Calculated properties

r²SCAN on HSE06 geometries predicts that yttrium substituting for zirconium complexed with carbon substituting for oxygen in monoclinic ZrO2 (charge 0, spin 1/2, on the O site with 3 Zr at a mean 2.09 Å, about C1 symmetry, nucleus: Zr with 6 O at 2.09 to 2.31 Å and 1 C at 2.25 Å, 2.25 Å from the atom with the most spin) (remark: the isotropic part is numerically unsure by about 3 MHz; the isotropic part lacks core polarization; in a test radical the isotropic part was over 25% off the all-electron value) has an isotropic ⁹¹Zr hyperfine coupling a of 13.6 MHz.

r²SCAN on HSE06 geometries gives Al on Zr's site next to Y on Hf's site in HfZrO4 (space group Pc) (polar orthorhombic phase, Hf and Zr in alternate (001) planes, charge -1, spin 1/2, about C1 symmetry, nucleus: Zr with 7 O at 2.03 to 2.31 Å, 4.67 Å from the atom with the most spin) (remark: this charge is never the stable one; the isotropic part is numerically unsure by about 3 MHz; the isotropic part lacks core polarization; in a test radical the isotropic part was over 25% off the all-electron value) an isotropic ⁹¹Zr hyperfine coupling a of -2.87 MHz.